Calculated properties

Calculations on the reaction Rh(cod)(Cp)* + O* → Rh(cyclo[CCHCHCHCH])(cod)* + OH* on Rh(111) precovered with 5.1 O per nm² (1.57 nm² cell, cod: 1,5-cyclooctadiene) with r2SCAN+rVV10//rev-vdW-DF2 (remark: the same calculation in rev-vdW-DF2 missed its lab check on clean surfaces' barriers; the barrier may be too high, as the path starts above the reactants' lowest state; a lower path, on which other bonds change too, may exist; the slab's lower magnetic state isn't used; the clean surface's cell may differ in width) yield an energy of the transition state less that on the clean surface, both relative to the gas of 0.86 eV.
Calculations on the reaction H2* → 2 H* on Ru(0001) precovered with 1.9 dmbd per nm² (1.59 nm² cell, dmbd: 2,3-dimethylbutadiene) with RPBE//rev-vdW-DF2 (remark: the clean surface's cell may differ in width) yield an energy of the transition state less that on the clean surface, both relative to the gas of 0.11 eV.
With r2SCAN+rVV10//rev-vdW-DF2, we obtain for *MoOCl$_{4}$ → *MoOCl$_{3}$ + *Cl on Mo(110) predosed with oxygen to 5.3 atoms nm⁻² (1.12 nm² cell) (remark: the same calculation in rev-vdW-DF2 missed its lab check on clean surfaces' barriers; the layer rearranges into a higher form than its reference, and a lower one may exist; the clean surface's value is doubtful) an energy of the transition state less that on the clean surface, both relative to the gas of 1.15 eV.